Simulation summary

| compound | symmetry | functional | remark | alloy formation enthalpy from the Cmc21 parent compounds Ti₂N₂O and Ti₂N₂S [meV per atom] |
|---|---|---|---|---|
| Ti₄N₄SO | #8 | r2SCAN | doubtful: it includes the strain energy of another functional's geometry | 1.452 |